Computed values

r²SCAN gives Ir_Ti in rhombohedral BTO a nearest-neighbor Ir-O distance (charge state +5) of 1.88 Å, a Δr(Ir) from the lattice site, q = +5 of 0.12 Å, a nearest-neighbor Ir-O distance (charge state +4) of 1.88 Å, a Δr(Ir) from the lattice site, q = +4 of 0.12 Å, a nearest-neighbor Ir-O distance (charge state +3) of 1.90 Å and a Δr(Ir) from the lattice site, q = +3 of 0.12 Å.
r²SCAN gives Ir on Bi's site in Aurivillius-phase SrBi2Ta2O9 (Cmc21) (remark: this charge state isn't settled) a nearest-neighbor Ir-O distance (charge state +4) of 1.70 Å, a Δr(Ir) from the lattice site, q = +4 of 0.60 Å, a nearest-neighbor Ir-O distance (charge state +3) of 1.73 Å and a Δr(Ir) from the lattice site, q = +3 of 0.65 Å.
DD-RSH-CAM predicts that Ir_Ti in ordered PbZr0.5Ti0.5O3 (R3m, no. 160) has a nearest-neighbor Ir-O distance (charge state -5) of 1.98 Å and a Δr(Ir) from the lattice site, q = -5 of 1.25 Å.
HSE06 gives Ir_Sr in cubic STO (Pm-3m, no. 221) a nearest-neighbor Ir-O distance (charge state +5) of 1.65 Å, a Δr(Ir) from the lattice site, q = +5 of 0.96 Å, a nearest-neighbor Ir-O distance (charge state +4) of 1.70 Å, a Δr(Ir) from the lattice site, q = +4 of 0.97 Å, a nearest-neighbor Ir-O distance (charge state +3) of 1.92 Å and a Δr(Ir) from the lattice site, q = +3 of 0.99 Å.